Simulation summary

According to optB88-vdW//rev-vdW-DF2, the reaction chd* → cyclo[CH2CHCHCHCHCH]* + H* on Rh(111) precovered with 1.9 (MeCp) per nm² (1.57 nm² cell, chd: 1,3-cyclohexadiene) (remark: the same calculation in rev-vdW-DF2 missed its lab check on clean surfaces' barriers; the saddle is mainly another motion than the bond's breaking) has an activation barrier relative to the adsorbed reactant of 0.42 eV.

At the rev-vdW-DF2 level, the reaction Mo(CH2CHCH2)Cp(CO)2* → MoCp(CO)2* + CH2CHCH2* on Mo(110) precovered with 4.6 NH per nm² (1.75 nm² cell) (remark: this method missed its lab check on clean surfaces' barriers; the barrier may be too high, as the path starts above the reactants' lowest state; the saddle has no imaginary mode on a rigid slab) shows an activation barrier relative to the adsorbed reactant of 0.48 eV and an E_TS − E(gas-phase reactant) of -4.30 eV.